First-principles data

compound  space group  system  method  result
(0 1 0) Cs$_2$Zn$_2$STe$_2$ surface  C2/m  d$_{slab}$ = 11.0 Å  DFT-LDA  ionization energy 4.5 eV
Be2Sn2PAs3  C2  -  HSE06 hybrid DFT  a 12.45 Å; b 5.549 Å; unit-cell parameter c 5.548 Å; β (conventional cell) 116.3 °